Calculated properties

With r2SCAN meta-GGA, we obtain for a (010) slab of Ca1 F1 K1 S1 (Pnma, #62) a specific surface energy of 0.43 J m-2.

With r2SCAN meta-GGA, we obtain for Hf1 N1 Nb1 O3 (P2_1, #4) a cell volume per atom of 11.2 Å3/atom.

With TASK, we obtain for Cl2 F1 Ga1 (Ama2, #40) a calculated E_g,dir^TASK − E_g,fund^TASK of 0.20 eV.

Calculations on Ru2 Sc1 Si2 (I4/mmm, #139) with r2SCAN meta-GGA yield a formation energy of -0.85 eV/atom.